First-principles data

We ran DD-RSH-CAM on interstitial Pd in rhombohedral Bi2Se3 (R-3m) and found that its distance from the Pd atom to its nearest neighbour, Se (charge +2) is 2.69 Å, its distance from the Pd atom to its nearest neighbour, Se (charge +1) is 2.69 Å and its distance from the Pd atom to its nearest neighbour, Se (charge 0) is 2.55 Å.
When palladium substituting for arsenic in monoclinic arsenic triselenide (P21/c) (4e position, CN = 3 (Se), average neighbour distance 2.42 Å) is calculated with HSE, the distance from the Pd atom to its nearest neighbour, Se (charge -3) is 2.40 Å and the displacement of the Pd atom from the lattice site (charge -3) is 1.18 Å.